ordered SrMgAuSi$_{0.5}$Ge$_{1.5}$ (space group C2, #5) was studied in PET-OMat-S (machine-learned potential), where its ΔH$_{f}$ equals -0.53 eV atom⁻¹.

Within optB88-vdW, TaAg$_{2}$Ga$_{3}$ (space group P4mm, #99) is found to have a ΔH$_{f}$ of 0.08 eV atom⁻¹.

Within DFT-PBEsol, ordered Ta$_{0.5}$Nb$_{0.5}$C (space group Pmmn, #59) is found to have a ΔH$_{f}$ of -0.66 eV atom⁻¹.

Within DFT-PBEsol, SrAu$_{2}$AgGe (space group Imm2, #44) is found to have a ΔH$_{f}$ of -0.43 eV atom⁻¹.

Within SevenNet-0 (machine-learned potential), Sc$_{4}$Au$_{6}$LiCu (space group I4mm, #107) is found to have a ΔH$_{f}$ of -0.73 eV atom⁻¹.

Within LAK, CdSiPAs (space group I212121) (remark: doubtful: it includes the strain energy of another functional's geometry) is found to have a ΔH$_{f}$ of -0.24 eV atom⁻¹.

Within DFT (LDA), LiBa2AgSb2 (space group P-6m2) is found to have a ΔH$_{f}$ of -0.89 eV atom⁻¹.

Within revTPSS, silver indium ditelluride (AgInTe$_{2}$) (space group R3m, #160) (remark: doubtful: it includes the strain energy of another functional's geometry) is found to have a ΔH$_{f}$ of -0.12 eV atom⁻¹. Experiment gives AgInTe2 (I-42d) a formation enthalpy of -123 kJ/mol.